According to DFT-PBEsol, UCuBi2 (P4/nmm) (remark: not the ground state) has a total magnetic moment per atom of 0.6 μB per atom.

At the DFT-PBEsol level, Pu3Sn (P4mm) (+1.5% biaxial strain in the (100) plane) shows a total magnetic moment per atom of 0.0 μB per atom.